Calculated properties

[DFT-LDA] Nb4Rh4Sn3Sb (P-43m), +0.5% biaxial strain in the (111) plane: electronic density of states near the Fermi level (within about 0.4 eV) = 0.888 states/eV per atom